amorphous InGaZnO4 (cooled at 270 K/ps), In atom (with a share of the trapped electrons; neighbours O at 2.09, 2.22, 2.25 and 2.26 Å; nearest metal In at 2.68 Å; 2.05 Å from the defect) at an O vacancy (charge 0; the missing O was bonded to 3 In and 1 Ga; nearest metals In at 1.5 Å, In at 2.1 Å, In at 2.4 Å, Ga at 2.8 Å and In at 3.7 Å) by r2SCAN (remark: such values missed their lab check, which had only other elements; a learned potential made the glass) → ¹¹⁵In quadrupole coupling C_Q (eQV_zz/h) -395 MHz, quadrupolar asymmetry parameter η_Q 0.42